{"formula": "π-GdBO3", "sg": "C2/c, No. 15", "xc": "r2SCAN, with HSE06's ε∞", "max. Gamma-point phonon frequency (incl. LO/TO splitting) [cm-1]": 1189, "birefringence Δn at zero frequency": 0.53}
{"formula": "Ca2InRuO6", "sg": "C2/m", "xc": "r2SCAN, with HSE06's ε∞", "max. Gamma-point phonon frequency (incl. LO/TO splitting) [cm-1]": 774, "birefringence Δn at zero frequency": 2.67}
{"formula": "MnWO4", "sg": "P2/c", "xc": "r2SCAN+U, with HSE06's ε∞", "max. Gamma-point phonon frequency (incl. LO/TO splitting) [cm-1]": 887, "birefringence Δn at zero frequency": 0.803}
{"formula": "MgFeGaO4", "sg": "Imma", "xc": "r2SCAN, with HSE06's ε∞", "max. Gamma-point phonon frequency (incl. LO/TO splitting) [cm-1]": 700}
{"formula": "rhombohedral Cr3MoO6", "sg": "R3, No. 146", "xc": "r2SCAN+U, with HSE06's ε∞", "max. Gamma-point phonon frequency (incl. LO/TO splitting) [cm-1]": 713}
{"formula": "rhombohedral K2TlGdI6", "sg": "R3, No. 146", "xc": "r2SCAN+rVV10, with HSE06's ε∞", "max. Gamma-point phonon frequency (incl. LO/TO splitting) [cm-1]": 154}
{"formula": "cubic CaMo2O4", "sg": "Fd-3m, No. 227", "xc": "r2SCAN+U, with HSE06's ε∞", "max. Gamma-point phonon frequency (incl. LO/TO splitting) [cm-1]": 618}
{"formula": "melilite Sr2CoGe2O7", "xc": "r2SCAN+U, with HSE06's ε∞", "max. Gamma-point phonon frequency (incl. LO/TO splitting) [cm-1]": 863}
{"formula": "triclinic TaWO5", "sg": "P-1, No. 2", "xc": "r2SCAN+U, with HSE06's ε∞", "max. Gamma-point phonon frequency (incl. LO/TO splitting) [cm-1]": 961, "refractive index for light polarised along the slowest principal axis": 2.72}
{"formula": "orthorhombic CdNpO4", "sg": "Cmmm, No. 65", "xc": "r2SCAN, with HSE06's ε∞", "max. Gamma-point phonon frequency (incl. LO/TO splitting) [cm-1]": 811, "birefringence Δn at zero frequency": 1.504}
{"formula": "Gd3CuO6", "sg": "P-1", "xc": "r2SCAN+U, with HSE06's ε∞", "max. Gamma-point phonon frequency (incl. LO/TO splitting) [cm-1]": 674, "birefringence Δn at zero frequency": 0.762}
{"formula": "monoclinic Bi2MgMnO6", "sg": "C2/c, No. 15", "xc": "r2SCAN+U, with HSE06's ε∞", "max. Gamma-point phonon frequency (incl. LO/TO splitting) [cm-1]": 667, "refractive index for light polarised along the slowest principal axis": 2.53}
{"formula": "orthorhombic Sr2CoO3", "sg": "Immm, No. 71", "xc": "r2SCAN+U+rVV10, with HSE06's ε∞", "max. Gamma-point phonon frequency (incl. LO/TO splitting) [cm-1]": 676}
{"formula": "monoclinic Mg3FeO4", "sg": "C2/m, No. 12", "xc": "r2SCAN+U, with HSE06's ε∞", "max. Gamma-point phonon frequency (incl. LO/TO splitting) [cm-1]": 711}
{"formula": "triclinic MgNi9O10", "sg": "P-1, No. 2", "xc": "r2SCAN+U, with HSE06's ε∞", "max. Gamma-point phonon frequency (incl. LO/TO splitting) [cm-1]": 607, "birefringence Δn at zero frequency": 0.11}
{"formula": "triclinic Li3Ta4O12", "sg": "P1, No. 1", "xc": "r2SCAN, with HSE06's ε∞", "max. Gamma-point phonon frequency (incl. LO/TO splitting) [cm-1]": 939, "width of the range with a negative dielectric constant within the 770–1250 cm⁻¹ window [cm-1]": 48.7}